Calculations on Co2Fe3Cr2 (Cm) with PBEsol+DMFT yield a calculated E_gap of 0.0 eV. Calculations on C18H14O2S2 (P-1) with MGGAC (remark: doubtful) yield a hole effective mass (harmonic mean over directions) of 1.572 mₑ.